Calculations on Ti₃HfS₂O₆ (space group C2/m) with SevenNet-l3i5 (machine-learned potential) (remark: doubtful: the cell and its end members may not have kept one structure) yield a formation energy referenced to the Cmmm phases of HfTi₃O₈ and HfTi₃S₈ of 176.8 meV atom⁻¹.
With GGA-PBEsol, we obtain for Ti₃HfS₄O₄ (space group Cmmm) (remark: doubtful: it includes the strain energy of another functional's geometry) a formation energy referenced to the Cmmm phases of HfTi₃O₈ and HfTi₃S₈ of 121.3 meV atom⁻¹.